DFT-LDA predicts that a 2D slab of Janus PtSSe (5-layer slab) has a calculated bandgap of 0.00 eV.